When orthorhombic CuGaSeS [I212121] is calculated with DFT (r2SCAN), the density is 5.04 g/cm³, the energy above competing phases is 8 meV/atom and the cohesive energy is 3.68 eV/atom.
When cubic strontium niobium oxide (Sr3Nb4O12) [Im-3] is calculated with DFT (r2SCAN), the bulk modulus is 185 GPa.
When the point defect He_i in rhombohedral magnesium manganese titanium oxide (MgMnTi2O6) [R3] is calculated with DFT (r2SCAN), the change of the cell's net moment with one He atom added is 0.00 μB.
When the (100) facet of tetragonal radium strontium zirconium oxide (RaSr3Zr4O12) [I4mm] is calculated with band alignment in G0W0 (on r2SCAN's bands) (remark: from the mean of two faces 1.4 eV apart; the crystal distorts in a learned potential), the ionisation energy by G0W0 is 5.99 eV and the electron affinity by G0W0 at the most stable face is 0.62 eV.